{"compound": "Cl-terminated Ge(100)-(2×1), one Cl per dimer atom", "system": "etch step (*Ge)2GeCl2 + HCl(g) → (*Ge)GeCl3 + *GeH (HCl breaking the Ge-Ge back bond; once the site has reacted with 1 HCl), cell area 1.28 nm²", "method": "HSE06-D3(BJ)//r2SCAN+rVV10 with a ωB97M-V cluster correction", "remark": "not checked against measurements; includes the strain of a crowded layer", "reactant adsorption energy before reaction (negative means binding) [eV]": -0.18, "E(product) − E(separated reactants) [eV]": -0.14}